According to OFR2, the CaLaAgSe₃ (001) surface (No. 11) (17.9 Å thick) has an electron affinity (EA) of 3.81 eV.
According to DFT (PBEsol), the Na₂HgF₄ (001) surface (No. 12) (10.2 Å thick) has an electron affinity (EA) of 4.04 eV.
According to r²SCAN+rVV10, a two-dimensional (2D) nanosheet of Sn₂S₃Se (No. 2) (number of layers: 2) has an electron affinity (EA) of 5.31 eV.
At the hybrid DFT (HSE06) level, the LiBaP (112̄0) surface (No. 194) (4.5 Å thick) shows an electron affinity (EA) of 1.45 eV.
At the hybrid DFT (HSE06) level, the (100) surface of Cs2ZnSnTe4 (I-42m) (13.5 Å film) shows an electron affinity (EA) of 3.65 eV.
At the DFT (r2SCAN) level, the Cd₃HgS₂Se₂ (112̄0) surface (No. 160) (6.3 Å thick) shows an electron affinity (EA) of 4.19 eV.
According to HISS, a two-dimensional (2D) nanosheet of LaPtI (No. 164) (number of layers: 2) has an electron affinity (EA) of 3.92 eV.
At the HSE06+D3(BJ) level, a two-dimensional (2D) nanosheet of GaSF (No. 156) (number of layers: 2) (remark: doubtful) shows an electron affinity (EA) of 2.99 eV.
According to DFT (LDA), the Mg₂Zn₃SSe₄ (100) surface (No. 44) (8.0 Å thick) has an electron affinity (EA) of 3.82 eV.
At the DFT (LDA) level, the LiInSe₂ (101̄0) surface (No. 166) (6.7 Å thick) shows an electron affinity (EA) of 4.82 eV.
At the HSEsol level, the KCuO₂ (100) surface (No. 63) (11.2 Å thick) shows an electron affinity (EA) of 2.81 eV.
At the optPBE-vdW level, the Ca₃Cu₂O₅ (010) surface (No. 71) (5.7 Å thick) shows an electron affinity (EA) of 3.92 eV.
At the BEEF-vdW level, the (11-20) surface of Al4NP3 (R3m) (9.2 Å film) shows an electron affinity (EA) of 4.51 eV.
At the DFT (PBEsol) level, a (110)-oriented slab of Sr₂V₂O₇ (approximately 12 Å thick, indexed in the unit cell of the ordered structure) shows an electron affinity (EA) of 2.77 eV.
At the EV93 level, a two-dimensional (2D) nanosheet of Al₂S₃ shows an electron affinity (EA) of 3.14 eV.
According to DFT (PBEsol), the MgCu₂SiSe₄ (100) surface (No. 121) (5.7 Å thick) (remark: doubtful: the cells may differ in a second way, such as a distortion that only some of them made, so their differences needn't come from the stated change) has an electron affinity (EA) of 3.11 eV.
At the rMS-RPBEl level, the BaCaSi (010) surface (No. 62) (10.0 Å thick) shows an electron affinity (EA) of 1.86 eV.
At the HSEsol level, a sheet of InSbSeTe2 (R-3m) (2 layers) shows an electron affinity (EA) of 4.22 eV.
At the DFT (LDA) level, a sheet of GaCl (C2/m) (4 layers) shows an electron affinity (EA) of 4.44 eV.
According to DFT (r2SCAN), the Cs₂OsO₂F₄ (010) surface (No. 12) (6.3 Å thick) has an electron affinity (EA) of 3.35 eV.
At the DFT (r2SCAN) level, the ZrS₂ (001) surface (No. 227) (7.7 Å thick) shows an electron affinity (EA) of 5.08 eV.
According to DFT (PBEsol), the Bi₂Ge₂O₇ (110) surface (No. 12) (17.0 Å thick) has an electron affinity (EA) of 4.04 eV.
At the WC level, the InAsO₄ (100) surface (No. 141) (10.3 Å thick) shows an electron affinity (EA) of 5.95 eV.
According to DFT (r2SCAN), the Rb₂HOBr (010) surface (No. 11) (8.8 Å thick) has an electron affinity (EA) of 1.05 eV.